DFT results

Ca6InO8 in Fm-3m, neutral Kr interstitial, 30-atom cell; HSE06; electronic density of states near the Fermi level (within about 0.4 eV): 0.232 states/eV per atom